First-principles data

Crystal, Symmetry, Functional, Result
Tl2NpW3O12, R-3m, r2SCAN+U, magnetic moment 0.0 μB per atom
CaLa2O6Ti, P2_1/c, r²SCAN, hole effective mass at 13 degrees from the crystallographic a direction 3.2 m_e; effective mass of holes in the b direction 4.1 m_e; hole eff. mass (13° from ab-plane normal) 6.0 m_e